{"formula": "amorphous HfO2 with 6.7 OH/nm²", "case": "reaction [C2H5O]* + Hf(MeCp)2Me(OMe) → Me* + [C2H5O]Hf(MeCp)2(OMe) (Hf(MeCp)2Me(OMe) = methoxo(methyl)bis(methylcyclopentadienyl)hafnium) at a full inhibitor layer of ethanol (bound by EtOH + OH* → C2H5O* + H2O; 5.9 per nm²), 1.19 nm² periodic slab model", "xc": "ωB97M-V//r2SCAN+rVV10", "remark": "not checked against measurements; a higher saddle may lie on the way; one patch of a glass that a learned potential made", "transition-state energy (relative to the separated reactants) [eV]": 2.50, "activation barrier (from the adsorbed state) [eV]": 3.52}
{"formula": "clean W(110) surface", "case": "reaction [C4H9S]* + Al(iBu)3 → iBu* + [C4H9S]Al(iBu)2 (Al(iBu)3 = triisobutylaluminium) at a full inhibitor layer of butanethiol (bound by BuSH → C4H9S* + ½ H2; 6.1 per nm²), less one molecule per cell,, 1.48 nm² periodic slab model", "xc": "optB88-vdW//r2SCAN+rVV10", "remark": "not checked against measurements; from a constrained structure, not a true saddle; the reference layer relaxed to a lower form", "transition-state energy (relative to the separated reactants) [eV]": 3.74, "activation barrier (from the adsorbed state) [eV]": 4.76}
{"formula": "clean Ru(0001) surface", "case": "reaction Ru(EtCp)2 → C14H17Ru* + H* (by C-H scission; Ru(EtCp)2 = bis(ethylcyclopentadienyl)ruthenium) at a full inhibitor layer of 1-octanethiol (bound by OctSH → C8H17S* + ½ H2; 5.7 per nm²), 1.57 nm² periodic slab model", "xc": "r2SCAN+rVV10", "remark": "not checked against measurements; from a constrained structure, not a true saddle; the inhibitors move aside, over an unknown barrier", "transition-state energy (relative to the separated reactants) [eV]": 8.13, "activation barrier (from the adsorbed state) [eV]": 8.58, "shift of the transition-state energy by the inhibitor (inhibited less uninhibited surface, each at its best site) [eV]": 10.42}
{"formula": "clean Cu(111) surface", "case": "reaction CoCp(CO)2 → Co(C5H5)(CO)* + CO* (CoCp(CO)2 = dicarbonyl(cyclopentadienyl)cobalt) at a full inhibitor layer of butanethiol (bound by BuSH → C4H9S* + ½ H2; 6.1 per nm²), less one molecule per cell,, 1.48 nm² periodic slab model", "xc": "optB88-vdW//r2SCAN+rVV10", "remark": "not checked against measurements; the top may be a constrained point on the way into the layer", "transition-state energy (relative to the separated reactants) [eV]": 1.30, "activation barrier (from the adsorbed state) [eV]": 1.95, "shift of the transition-state energy by the inhibitor (inhibited less uninhibited surface, each at its best site) [eV]": 1.93}
{"formula": "methylated a-SiO2 representing SiOCH, with surface densities of 2.8 nm⁻² for Si-CH3 and 1.4 nm⁻² for OH", "case": "reaction O-H* + Ir(MeCp)(chd) → O-Ir(chd)* + MeCpH (Ir(MeCp)(chd) = (1,3-cyclohexadiene)(methylcyclopentadienyl)iridium) at a full inhibitor layer of (dimethylamino)trimethylsilane (bound by SiMe3(NMe2) + H* → SiC3H9* + C2H7N; 0.7 per nm²), 1.45 nm² periodic slab model", "xc": "r2SCAN+rVV10", "remark": "not checked against measurements; one patch of a glass that a learned potential made; the slab may have a lower form", "transition-state energy (relative to the separated reactants) [eV]": 1.20, "activation barrier (from the adsorbed state) [eV]": 1.87, "shift of the transition-state energy by the inhibitor (inhibited less uninhibited surface, each at its best site) [eV]": 0.44, "reaction energy (from the separated reactants to the adsorbed products) [eV]": 0.51, "reaction energy (from the separated reactants to the separated products) [eV]": 1.76}
{"formula": "wurtzite CoO(0001) with 5.7 bridging OH per nm² (a model of cobalt's native oxide)", "case": "reaction Ru(tmm)(CO)3 → C7H5O3Ru* + H* (by C-H scission, and then H2O leaves to the gas; Ru(tmm)(CO)3 = tricarbonyl(trimethylenemethane)ruthenium) at a full inhibitor layer of aniline (bound by aniline + OH* → C6H6N* + H2O; 3.6 per nm²), 1.40 nm² cell", "xc": "HSE06-D3(BJ)//r2SCAN+rVV10", "remark": "not checked against measurements; from a constrained structure, not a true saddle", "transition-state energy (relative to the separated reactants) [eV]": 1.42, "activation barrier (from the adsorbed state) [eV]": 2.10, "shift of the transition-state energy by the inhibitor (inhibited less uninhibited surface, each at its best site) [eV]": 1.15}
{"formula": "bare Mo(110)", "case": "reaction InCp → In* + C5H5* (InCp = (cyclopentadienyl)indium) at a full inhibitor layer of (dimethylamino)trimethylsilane (bound by SiMe3(NMe2) → SiC5H14N* + ½ H2; 2.0 per nm²), less one molecule per cell,, 1.54 nm² cell", "xc": "rev-vdW-DF2//r2SCAN+rVV10", "remark": "not checked against measurements", "transition-state energy (relative to the separated reactants) [eV]": -1.85, "activation barrier (from the adsorbed state) [eV]": 0.23, "shift of the transition-state energy by the inhibitor (inhibited less uninhibited surface, each at its best site) [eV]": 0.45, "reaction energy (from the separated reactants to the adsorbed products) [eV]": -2.68}
{"formula": "bare (100) face of TiN", "case": "reaction RuCpEt(CO)2 → Ru(C5H5)Et(CO)* + CO* (RuCpEt(CO)2 = dicarbonyl(cyclopentadienyl)(ethyl)ruthenium) at a full inhibitor layer of acetylacetone (enol) (bound by Hacac → C5H7O2* + ½ H2; 3.4 per nm²), less one molecule per cell,, 1.78 nm² periodic slab model", "xc": "rev-vdW-DF2//r2SCAN+rVV10", "remark": "not checked against measurements; an unconfirmed saddle", "transition-state energy (relative to the separated reactants) [eV]": 1.81, "shift of the transition-state energy by the inhibitor (inhibited less uninhibited surface, each at its best site) [eV]": 2.01}
{"formula": "disordered RuO2 adlayer on Ru(0001) with surface OH coverage of 3.8 per nm² (model of native RuOx on Ru)", "case": "reaction O-H* + Ru(tmm)(CO)3 → O-Ru(CO)3(tmm·H)* (Ru(tmm)(CO)3 = tricarbonyl(trimethylenemethane)ruthenium) at a full inhibitor layer of pyridine (bound by pyridine → pyridine*; 1.9 per nm²), 1.57 nm² periodic slab model", "xc": "r2SCAN+rVV10", "remark": "not checked against measurements; one patch of a glass that a learned potential made; the reference layer relaxed to a lower form", "transition-state energy (relative to the separated reactants) [eV]": 0.43, "activation barrier (from the adsorbed state) [eV]": 1.51, "shift of the transition-state energy by the inhibitor (inhibited less uninhibited surface, each at its best site) [eV]": 0.52, "reaction energy (from the separated reactants to the adsorbed products) [eV]": -0.81}
{"formula": "adsorbate-free amorphous Al2O3", "case": "reaction [C6H5N]H* + Ru(EtCp)2 → [C6H5N]Ru(EtCp)* + EtCpH (Ru(EtCp)2 = bis(ethylcyclopentadienyl)ruthenium) at a full inhibitor layer of aniline (bound by aniline → C6H6N* + H*; 2.7 per nm²), less one molecule per cell,, 1.11 nm² periodic slab model", "xc": "ωB97M-V//r2SCAN+rVV10", "remark": "not checked against measurements; one patch of a glass that a learned potential made", "transition-state energy (relative to the separated reactants) [eV]": 2.75, "reaction energy (from the separated reactants to the adsorbed products) [eV]": 1.36, "reaction energy (from the separated reactants to the separated products) [eV]": 2.02}
{"formula": "Si0.5Ge0.5(100), with OH on each dimer's Si and H on its Ge, on alternate sides of the row", "case": "reaction Ge-H* + MoCl5 → Ge-MoCl4* + HCl at a full inhibitor layer of (dimethylamino)trimethylsilane (bound by SiMe3(NMe2) + H* → SiC3H9* + C2H7N; 3.3 per nm²), less one molecule per cell,, 1.22 nm² cell", "xc": "rev-vdW-DF2//r2SCAN+rVV10", "remark": "not checked against measurements; an electron may have moved between the precursor and the surface; from a constrained structure, not a true saddle; one random arrangement of the alloy", "transition-state energy (relative to the separated reactants) [eV]": 0.83, "activation barrier (from the adsorbed state) [eV]": 1.83, "shift of the transition-state energy by the inhibitor (inhibited less uninhibited surface, each at its best site) [eV]": 1.44}